Compound & System & Method & Closest O(ads)–Mo(surf) contact [Å] & Intramolecular C–H bond length of the adsorbed species [Å] & d(C–C) in the adsorbate [Å] & Intramolecular C–O bond length of the adsorbed species [Å] \\
\hline
CH$_{3}$CH$_{2}$O adsorbed on Mo(110) with a precoverage of 3.6 PF$_{3}$ nm⁻² & in-plane cell area 1.12 nm² & rev-vdW-DF2 & 2.14 & 1.10 & 1.51 & 1.47 \\